Simulation summary

formula  case  functional  remark  thermochemical threshold energy at 0 K [eV]
the gas-phase ion-pair formation e⁻ + RhCp(CO)(thf) → RhCp(CO)⁻ + THF⁺ + e⁻  thf: tetrahydrofuran  r2SCAN-D4//ωB97X-D3(BJ)  not checked against measurements  8.33
gas-phase dissociative ionization e⁻ + AsMe2Ph → AsMePh + CH3⁺ + 2 e⁻  -  CCSD(T)//ωB97X-D3(BJ)  not checked against measurements  12.47
gas-phase ion-pair formation e⁻ + PH2(hmds) → PH(hmds)⁺ + H⁻ + e⁻  hmds: bis(trimethylsilyl)amido  ωB97M-V//ωB97X-D3(BJ)  not checked against measurements  8.77
gas-phase dissociative ionization e⁻ + TiCl3(Me-amd) → TiCl2(Me-amd)⁺ + Cl + 2 e⁻  Me-amd: N,N'-dimethylacetamidinato  r2SCAN-D4//ωB97X-D3(BJ)  not checked against measurements  10.19
gas-phase dissociative ionization e⁻ + La(NH2)(OiPr)2 → La(OiPr)2 + NH2⁺ + 2 e⁻  -  ωB97M-V//ωB97X-D3(BJ)  not checked against measurements  15.03
gas-phase dissociative ionization e⁻ + SePhCl → SePh + Cl⁺ + 2 e⁻  -  r2SCAN-D4//ωB97X-D3(BJ)  not checked against measurements  15.50
the gas-phase dissociative ionization e⁻ + GaMe2(SiCl3) → GaMe(SiCl3) + CH3⁺ + 2 e⁻  -  CCSD(T)//ωB97X-D3(BJ)  not checked against measurements  13.01
gas-phase dissociative ionization TiCl$_{3}$(hfac) + e⁻ → TiCl$_{3}$ + hfac⁺ (rearranged) + 2 e⁻  hfac: hexafluoroacetylacetonato  ωB97M-V//ωB97X-D3(BJ)  not checked against measurements  13.50
gas-phase dissociative electron capture by SiF$_{3}$(hmds) giving neutral SiF$_{3}$ and the hexamethyldisilazide anion  hmds: bis(trimethylsilyl)amido  PBE0-D3(BJ)//ωB97X-D3(BJ)  not checked against measurements  2.73
gas-phase dissociative ionization e⁻ + NbCl4(OiPr) → NbCl3(OiPr) + Cl⁺ + 2 e⁻  -  PBE0-D3(BJ)//ωB97X-D3(BJ)  not checked against measurements  16.19
gas-phase dissociative electron attachment e⁻ + MgCp(NHtBu) → MgCp + NHtBu⁻  -  B2GP-PLYP-D3(BJ)//ωB97X-D3(BJ)  not checked against measurements  2.59
gas-phase ion-pair formation e⁻ + Co(tBu-dad)2 → Co(tBu-dad)⁺ + tBu-dad⁻ + e⁻  tBu-dad: 1,4-di-tert-butyl-1,4-diazabutadiene  B2GP-PLYP-D3(BJ)//ωB97X-D3(BJ)  not checked against measurements  8.10